DFT results

According to at 532 nm, r2SCAN carried to HSE06's gap by Miller's rule, PON (I212121) has a co-polarized second-harmonic d coefficient at 532 nm along the optimal direction of 2.85 pm/V, a d_powder(532 nm) of 2.09 pm/V, a NLO FOM d²/n³ (phase-matched, 532 nm) of 0.71 pm²/V² and a maximum phase-matched d_eff at 532 nm of 1.92 pm/V.